First-principles data

We ran r²SCAN+rVV10 on Zr3GeO8(101) on top of TmNiSb(110) and found that its ideal work of separation (W_sep) is 1.90 J m⁻² and its smallest cross-interface atomic separation is 2.08 Å. We ran r²SCAN+rVV10 on Cu3Au(111) in contact with GaN(11−20) (remark: this method failed its lab check) and found that its separation work is 1.57 J m⁻², its work of adhesion (capped at twice the metal surface energy) is 1.57 J m⁻² and its angle of contact is 92 °. When C2/c BiO2(100) on Pbcn Rh2O3(100) is calculated with r²SCAN+rVV10, the ideal work of separation (W_sep) is 1.32 J m⁻², the smallest cross-interface atomic separation is 2.15 Å and the interface dipole is -0.99 eV. We ran r²SCAN+rVV10 on LaCuO2(01-12) on top of BaSe3(100) and found that its ideal work of separation (W_sep) is 0.57 J m⁻², its smallest cross-interface atomic separation is 2.51 Å and its interface dipole is -1.03 eV.